| formula | system | method | remark | ¹¹⁵In NMR quadrupolar coupling parameter C_Q [MHz] | ηQ |
|---|---|---|---|---|---|
| amorphous-phase InGaZnO4 | In atom (bonded to 6 O; 2.71 Å from the defect) at interstitial H (charge +1; as a hydroxyl; nearest metals In at 2.5 Å, In at 2.7 Å, In at 2.7 Å, Ga at 2.7 Å and Ga at 2.8 Å) | r²SCAN | such values missed their lab check, which had only other elements; a learned potential made the glass | 103 | 0.86 |